DFT results

- BaSb2 (Pa-3, #205): PET-OMat-S (machine-learned potential) relative total energy (P21/m phase taken as zero) 471.6 meV per atom
- TaV3O8 (Cmmm), +1.6% biaxial strain in the (100) plane, other dimensions held: PET-OMat-S (machine-learned potential) E(ε) − E(0) 9.709 meV per atom, average in-plane stress (σxx + σyy)/2 (tensile > 0) 8.636 GPa
- Gd2Pd3Si5 (Ibam, #72): PBE+U largest atomic spin magnetic moment 6.910 μB
- In3As2Sb (P1), +2.25% biaxial strain in the (010) plane, other dimensions held: DFT-PBEsol (remark: doubtful: it relaxed to a cell whose proportions differ from the given one's by over 8%) E(ε) − E(0) 10.83 meV per atom, average in-plane stress (σxx + σyy)/2 (tensile > 0) 2.439 GPa